First-principles data

Ru(0001), with a full layer of H in fcc hollows, surface Ru atom (bonded to 9 Ru, and to F of the adsorbate; level with the adsorbate-free surface's top heavy atom) beside reacted ClF3 (split into ClF2 (on Ru) and F (on Ru)), coverage 0.99 per nm² by r²SCAN+rVV10 (remark: other products may be lower) → smallest bonded Ru–Ru distance 2.56 Å, d_max(Ru–Ru) 2.72 Å, Ru(surface)-F(adsorbate) bond distance 2.01 Å